Simulation summary

Cu3AsS4 in P-43m, Cd substituting for As, 1 in 4 / HSE06 hybrid DFT / density of states within about 0.4 eV of the Fermi level: 0.347 states/eV per atom
InGaBAs3 in Imm2, #44, P(As) center (next to 2 B), 1 out of 15 / r2SCAN+D3(BJ) / substitution energy: -0.14 eV
lithium beryllium nitride LiBeN in P2_1/c, #14 / HSE06 hybrid DFT / computed smallest direct gap: 4.185 eV
sodium gold iodide NaAuI3 in C2/m, #12 / DFT (PBEsol) / hole mass (harmonic mean over directions): 0.258 m_e
intermetallic Ir2CoAl3 in P4/mmm, #123, neutral V(Co) center, relative to the pure elements, supercell of 24 atoms / DFT (PBEsol) / defect formation energy: 1.32 eV
intermetallic RuIr8, (110) surface slab, thickness ≈ 12 Å, indexed as {100} in the underlying cubic cell, Co substituted for the outermost Ir / DFT (PBEsol) (remark: doubtful) / net moment: 0.58 μB per atom
intermetallic Ti4In in Immm, #71 / HSE06 hybrid DFT / computed band gap: 0.00 eV
indium gallium aluminum antimonide In4Ga3AlSb8 in Pm, #6, Si(Ga) center (site 1 of 3), 1 out of 6 / r2SCAN meta-GGA / lattice constant a: 7.749 Å / lattice constant b: 4.525 Å / lattice constant c: 14.63 Å / mean distance from the doped site to its 4 nearest neighbours: 2.667 Å / change in volume per atom: 0.197 %